{"compound": "NiPtO₄", "space_group": "P4₁22, no. 91", "method": "r2SCAN+U", "bulk modulus B_0 [GPa]": 112}
{"compound": "bct triiron boride(110) surface", "method": "r2SCAN meta-GGA", "E_vac − E_F [eV]": 4.23}
{"compound": "Tl₈CaO₅", "space_group": "R3̄m, no. 166", "method": "HSE06 with spin-orbit coupling", "E_g,dir − E_g (HSE06+SOC) [eV]": 0.00, "HSE06 band gap reduction due to spin-orbit coupling [eV]": 0.10}
{"compound": "AlBO3", "space_group": "Cc", "method": "r2SCAN meta-GGA", "crystal density [g/cc]": 2.50, "atomisation energy per atom [eV/atom]": 6.47}
{"compound": "ZnHf₂Zr₃Ta₂O₁₆(11̄0) surface", "space_group": "P1̄, no. 2", "method": "r2SCAN meta-GGA", "surface energy per unit area [J/m²]": 1.36}
{"compound": "SrCa2O3", "space_group": "P-3m1", "method": "r2SCAN meta-GGA", "bulk modulus B_0 [GPa]": 108}
{"compound": "SiPO₃N", "space_group": "P1, no. 1", "method": "an optimally tuned hybrid", "theoretical band gap [eV]": 8.90}
{"compound": "Zn₂HfTiN₄", "space_group": "Pmn2₁, no. 31", "method": "HSE06 hybrid DFT", "lattice thermal conductivity along the most conductive direction at room temperature from the Boltzmann transport equation with HSE06 [W m-1 K-1]": 21.80}